Within HSE06, Hg2Zn3Se2Te3 (R3m) is found to have a calculated minimum direct energy gap of 0.290 eV.
Zn2HgBeMg2Te6 (C2) (under +4.5% shear between [100] and [010]) was studied in LDA, where its calculated minimum direct energy gap equals 1.010 eV.
Within GW (G0W0 from r2SCAN), Pb3Cd2SeTe4 (R-3m) is found to have a calculated minimum direct energy gap of 1.139 eV.
In the lab, Ga2CdSe4 (I-4) shows a smallest direct gap of 2.5 eV (direct, photoconductivity). Within RS-DDH, Ga2CdSe4 (P-42m) is found to have a calculated minimum direct energy gap of 2.082 eV.
Within optB86b-vdW, Ga6In2Se7S (P3m1) is found to have a calculated minimum direct energy gap of 0.679 eV.
Within LDA+U, MoCa2O5 (C2) (pressure: 9 GPa) is found to have a calculated minimum direct energy gap of 3.384 eV.
Bi2RbKS4 (C2) was studied in DSH, where its calculated minimum direct energy gap equals 3.180 eV.
WLiRbO4 (I-4) was studied in GW (G0W0 from r2SCAN), where its calculated minimum direct energy gap equals 7.150 eV.
Within revM06, RhNbGe (F-43m) is found to have a calculated minimum direct energy gap of 3.299 eV.
Within HSE06, Bi2As2STe5 (R3m) (at the lattice parameters of Bi2Sb2STe5) is found to have a calculated minimum direct energy gap of 0.770 eV.
IrLaSi (P4/nmm) was studied in SCAN, where its calculated minimum direct energy gap equals 0.461 eV.
Within LDA, CuPN2 (I-42d) is found to have a calculated minimum direct energy gap of 2.132 eV.